Simulation summary

| crystal | theory | remark | thermochemical onset at 0 K [eV] |
|---|---|---|---|
| the gas-phase ion-pair formation e⁻ + Mo(NH2)4 → Mo(NH2)3⁺ + NH2⁻ + e⁻ | PBE0-D3(BJ)//ωB97X-D3(BJ) | not checked against measurements | 8.97 |